Calculated properties

Within DFT-r2SCAN, MgSrZn2O4 (space group I-42m) is found to have a calculated smallest direct gap of 2.285 eV. AuCdAlTe3 (space group Cm) was studied in DFT-HSE06, where its calculated smallest direct gap equals 0.740 eV.